First-principles data

reaction NiCp(NO)* → Ni(NO)* + (Cp)* on Ni/Si-terminated NiSi(111) precovered with 1.9 (Cp) per nm², 1.54 nm² cell
functional: optB88-vdW//rev-vdW-DF2
remark: the same calculation in rev-vdW-DF2 missed its lab check on clean surfaces' barriers; the surface itself rearranges; only an estimate, as no saddle converged
ETS − EIS, with the adsorbed reactant as initial state: 1.37 eV
ETS − E(gas-phase reactant): -1.42 eV

decomposition of surface-bound CH3OH to surface-bound CH2OH and H on Ru(0001) with 2.9 coadsorbed PF3 per nm², 1.02 nm² cell
functional: rev-vdW-DF2
remark: this method missed its lab check on clean surfaces' barriers
ETS − EIS, with the adsorbed reactant as initial state: 0.71 eV
activation energy of the reverse reaction from the separately adsorbed products: 0.85 eV
ΔETS relative to the clean surface (gas-phase reference for both): -0.11 eV

reaction IrCp(CO)2* → Ir(cyclo[CCHCHCHCH])(CO)2* + H* on Ir(211) precovered with 7.7 O per nm², 1.82 nm² cell
functional: rev-vdW-DF2
remark: this method missed its lab check on clean surfaces' barriers; an adsorbed state may be short-lived; further bonds break past the saddle
ETS − EIS, with the adsorbed reactant as initial state: 0.65 eV

the reaction Al(CH3)3Cl* → Al(CH3)3* + Cl* on Rh(100)
functional: RPBE//rev-vdW-DF2
remark: further bonds break past the saddle
ETS − EIS, with the adsorbed reactant as initial state: 0.44 eV

the reaction HF* → F* + H* on Si-terminated tetragonal MoSi2(112) precovered with 9.7 F per nm², 1.24 nm² cell
functional: RPBE//rev-vdW-DF2
remark: the surface itself rearranges; may include a further rebuilding of the surface
ETS − EIS, with the adsorbed reactant as initial state: 0.82 eV
activation energy of the reverse reaction from the separately adsorbed products: 1.37 eV
ETS − E(gas-phase reactant): 0.75 eV
ΔETS relative to the clean surface (gas-phase reference for both): 0.36 eV

SiH2Cl2* dissociating to SiH2Cl* + Cl* on Co/Si-terminated CoSi(100) at 1.3 iPr-amd/nm², 1.56 nm² cell, iPr-amd: N,N'-diisopropylacetamidinate
functional: rev-vdW-DF2
remark: this method missed its lab check on clean surfaces' barriers; it may split as it lands; the barrier may be too high, as the path starts above the reactants' lowest state
ETS − EIS, with the adsorbed reactant as initial state: 0.59 eV

reaction Al(hfac)* → Al* + hfac* on Al/Cu-terminated θ-CuAl2(101), hfac: hexafluoroacetylacetonate
functional: rev-vdW-DF2
remark: this method missed its lab check; a much lower path may exist
ETS − EIS, with the adsorbed reactant as initial state: 1.30 eV

the reaction AlCl3* → AlCl2* + Cl* on Al-terminated RuAl(100) precovered with 13.0 F per nm², 1.07 nm² cell
functional: r2SCAN+rVV10//rev-vdW-DF2
remark: the same calculation in rev-vdW-DF2 missed its lab check on clean surfaces' barriers; the surface itself rearranges; the layer rearranges into a higher form than its reference, and a lower one may exist; the barrier may be too high, as the path starts above the reactants' lowest state; the saddle has no imaginary mode on a rigid slab
ETS − EIS, with the adsorbed reactant as initial state: 0.22 eV

the reaction Mo((CH3)3CN)2(N(CH3)2)2* → Mo((CH3)3CN)2(CH3NCH2)(N(CH3)2)* + H* on Mo(321) precovered with 5.4 Si per nm², 1.67 nm² cell
functional: rev-vdW-DF2
remark: this method missed its lab check on clean surfaces' barriers
ETS − EIS, with the adsorbed reactant as initial state: 0.57 eV
ETS − E(gas-phase reactant): -2.33 eV

SiH3CH3* dissociation to SiH2CH3* + H* over Si-precovered, Si-terminated Mo3Si(110) (17.7 adatoms/nm²), 1.35 nm² cell
functional: optB88-vdW//rev-vdW-DF2
remark: the same calculation in rev-vdW-DF2 missed its lab check on clean surfaces' barriers; the search may have missed a lower arrangement of the layer
ETS − EIS, with the adsorbed reactant as initial state: 0.80 eV
ETS − E(gas-phase reactant): 0.29 eV

reaction Co(acac)2* → Co(CH3C(O)CHC(CH2)O)(acac)* + H* on Si-terminated CoSi2(111) precovered with 4.7 I per nm², 1.49 nm² cell, acac: acetylacetonate
functional: r2SCAN+rVV10//rev-vdW-DF2
remark: the same calculation in rev-vdW-DF2 missed its lab check on clean surfaces' barriers; the layer rearranges into a higher form than its reference, and a lower one may exist; may be bound too weakly, as this method favours another spin
ETS − EIS, with the adsorbed reactant as initial state: 0.81 eV
ETS − E(gas-phase reactant): -0.01 eV